Q: What does rVV10 give for ThOSe (P4/nmm)?
A: The ΔHf is -3.04 eV/atom.